Calculated properties

compound, space group, case, method, remark, surface energy per unit area [J/m^2]
Ti3Sn2C2, R-3m, (0001) surface, r2SCAN, -, 0.5
TiTaFeCoAs2, P21/m, (2 0 -1) slab, r2SCAN, -, 2.0
YRu5Al7, Imm2, (0 0 1) slab, PBEsol, -, 1.8
Sr2Ir5Ga2, R-3m, (0001) slab, r2SCAN, -, 1.6
Cu2Ge3O8, C2/m, (0 0 1) slab, r2SCAN+U+rVV10, -, 0.3
Th2O2S, P-3m1, (10-13) slab, r2SCAN, -, 1.1
BeThO3, Pm-3m, (221) surface, r2SCAN, -, 0.8
InAl2Cl7, C2, (0 1 0) slab, r2SCAN, -, 0.1
B2AsP, P3m1, (10-16) slab, r2SCAN, may be polar, 1.9
In2SnTe, I-42d, (1 1 1) slab, r2SCAN, -, 0.5
Ni4Zn5As4, P-43m, "(2 1 1) slab, NSP calculation", r2SCAN, -, 0.6
FeNiP6, C2/m, "(011) surface, no spin", r2SCAN, -, 1.5
CoOsSiP7, Pc, "(1 1 -1) slab, NSP calculation", r2SCAN, may be polar, 1.4
PtAlSi, Cmce, (1 0 0) slab, r2SCAN, -, 1.4
Ta2O5, Fm-3m, (1 0 0) slab, r2SCAN, -, 0.9
HfNbC2, R-3m, (10-14) slab, PBEsol, -, 1.8
johachidolite CaAlB3O7, -, (2 2 1) slab, r2SCAN, -, 1.1
YbNiRhAs2, P4/nmm, "(103) surface, no spin", r2SCAN, -, 1.0
nickelphosphide (Ni3P), -, "(0 0 1) slab, NSP calculation", r2SCAN, -, 1.9
K2Mo6N9, P-62m, (0001) surface, r2SCAN, -, 0.5
ZnBeAlPN4, Pna21, (1 1 0) slab, r2SCAN, -, 1.9
LaY5W4Sb2O24, P2, (001) surface, PBEsol, perhaps lowered by a distortion, 0.9
CsVO2Cl2, Pnma, (2 1 1) slab, r2SCAN+rVV10, -, 0.2
RbCuHfS3, Cmcm, (1 1 0) slab, r2SCAN, -, 0.5